First-principles data

transition-state theory on r²SCAN+rVV10 (no better than guessing on published processes) gives the initial uptake of (cyclopentadienyl)tris(dimethylamido)hafnium after the inhibitor bis(dimethylamino)dimethylsilane (100 Pa; a full layer wherever it stays) on clean Ru(0001) surface versus an a-HfO2 surface with 6.7 OH groups per nm² (precursor supplied at 10 Pa) (remark: this method missed its lab check on sticking probabilities; first steps on ideal surfaces, not a film's selectivity; one patch of a glass that a learned potential made; the limits are for a further step that takes 1 s or no time; this approach missed its lab check on selectivity; uptake on HfO2 is rough; uptake on Ru(0001) may be too high) a log10 uptake-rate ratio, Ru(0001) over HfO2, at 150 °C (lower bound) of 11.1, a log10 uptake-rate ratio, Ru(0001) over HfO2, at 250 °C (lower bound) of 9.0, a log10 uptake-rate ratio, Ru(0001) over HfO2, at 350 °C (lower bound) of 7.6, a maximum log10 ratio of uptake rates, Ru(0001) over HfO2, at 150 °C (upper bound) of 13.6, a maximum log10 ratio of uptake rates, Ru(0001) over HfO2, at 250 °C (upper bound) of 11.0 and a maximum log10 ratio of uptake rates, Ru(0001) over HfO2, at 350 °C (upper bound) of 9.3.